Calculated properties

Within r2SCAN+rVV10, a (111) MgO/BeO superlattice in the rock-salt structure (1 and 1 cation planes in turn, stress-free, space group R3) (remark: not checked against measurements; the rock-salt cell is probably only metastable; the structure is a saddle, not a minimum) is found to have an average length of the bonds to magnesium of 2.038 Å, a minimum first-shell bond length R$_{min}$ of Mg of 1.966 Å, an effective number of neighbours coordinating magnesium of 5.9, a maximum Mg displacement from the ideal position of 0.12 Å, an average length of the bonds to beryllium of 1.703 Å and a minimum first-shell bond length R$_{min}$ of Be of 1.592 Å. Mg/Ta co-doped tetragonal ZrO$_{2}$ (P42/nmc) with 3.12% Mg and 6.25% Ta on the cation sites (relaxed lattice parameters and positions (zero stress), one Zr$_{29}$Ta$_{2}$MgO$_{64}$ SQS, no configurational averaging) was studied in r2SCAN+rVV10, where its average bond distance of Mg to its bonded neighbors equals 2.113 Å. Within r2SCAN+rVV10, polar o-Hf$_{0.5}$Zr$_{0.5}$O$_{2}$ with 3.12% of the cations replaced by Mg and 1.56% of the O sites left vacant as compensation ((001) film, +1% biaxial strain, one Zr$_{16}$Hf$_{15}$MgO$_{63}$ SQS) is found to have an average bond distance of Mg to its bonded neighbors of 2.101 Å.